First-principles data

We ran HSE on the (110) surface of CoPt4 [I4/m] (4.3 Å film) (remark: doubtful) and found that its vacuum work function is 5.1 eV. We ran SG4 on AlInSe2(100) surface [I4/mcm, tetragonal] (8.1 Å thick) and found that its vacuum work function is 4.9 eV. When Bi2SnBa2(001) surface [Immm, orthorhombic] (15.3 Å thick) is calculated with mBEEF, the vacuum work function is 1.6 eV. When Zn2Pt3(10-11) surface [R-3m, rhombohedral] (7.3 Å thick) is calculated with GGA-PBEsol, the vacuum work function is 5.0 eV. When Ga3Ni2RhZr3(10-10) surface [P-62m, hexagonal] (12.0 Å thick) is calculated with HSE, the vacuum work function is 4.0 eV. We ran r²SCAN on Ga2InScN4(010) surface [C2/m, monoclinic] (7.8 Å thick) and found that its vacuum work function is 4.5 eV. We ran GGA-PBEsol on the (110) surface of Ti3Nb2Ru5 [P4/mmm] (4.3 Å film) and found that its vacuum work function is 4.4 eV. We ran HSE on the (010) surface of MgZr3Pt2PdAl2 [Amm2] (18.6 Å film) and found that its vacuum work function is 3.9 eV. We ran r²SCAN on RuV2(001) surface [Cmcm, orthorhombic] (8.4 Å thick) and found that its vacuum work function is 4.8 eV. When Al2Mo3W3(10-10) surface [R32, rhombohedral] (6.0 Å thick) is calculated with GGA-PBEsol, the vacuum work function is 4.4 eV. We ran GGA-PBEsol on PtW4Ta5(110) surface [P4/mmm, tetragonal] (9.1 Å thick) and found that its vacuum work function is 4.8 eV. We ran r2SCAN+SOC on AgW(100) surface [Cmme, orthorhombic] (6.3 Å thick) and found that its vacuum work function is 4.1 eV. We ran r²SCAN on NiCoScGe2(100) surface [I-4m2, tetragonal] (7.6 Å thick) (remark: doubtful) and found that its vacuum work function is 4.2 eV. When Cd2Th(10-11) surface [P6/mmm, hexagonal] (10.6 Å thick) is calculated with HSE, the vacuum work function is 3.7 eV. We ran SOGGA on a (10-10)-oriented slab of PdRhAs (roughly 11 angstroms thick, using the ordered phase's crystallographic axes) and found that its vacuum work function is 4.7 eV. When the (001) surface of Ta5Ru6Cu [Immm] (19.7 Å film) is calculated with r²SCAN, the vacuum work function is 4.9 eV. We ran LDA on Au8Ge(110) surface [I4/mmm, tetragonal] (12.3 Å thick) and found that its vacuum work function is 5.0 eV. When Al5NiSc3(10-10) surface [P-62m, hexagonal] (17.3 Å thick) is calculated with r²SCAN, the vacuum work function is 3.8 eV. When V3C2(010) surface [Cmcm, orthorhombic] (9.3 Å thick) is calculated with GGA-PBEsol, the vacuum work function is 4.7 eV. We ran AM05 on the (100) surface of WPt3 [Pmmn] (9.1 Å film) and found that its vacuum work function is 5.3 eV. We ran AM05 on the (001) surface of Y4PdNi [C2/c] (7.7 Å film) and found that its vacuum work function is 2.5 eV. When B2 USb(110) surface (15.6 Å thick) is calculated with PBEsol+SOC, the vacuum work function is 3.9 eV. When In2PdZr(001) surface [Cmcm, orthorhombic] (6.9 Å thick) is calculated with r2SCAN+SOC, the vacuum work function is 4.1 eV. We ran r²SCAN on MnBa3Sb2O6(10-10) surface [P-3m1, trigonal] (5.0 Å thick) and found that its vacuum work function is 3.4 eV.